DFT results

HfZr2SSe5 [Cm, #8] was studied in MS1 (remark: doubtful: it includes the strain energy of another functional's geometry), where its ΔH_mix relative to Zr3SSe5 (P31m) and Hf3SSe5 (P31m) equals 0.324 meV per atom.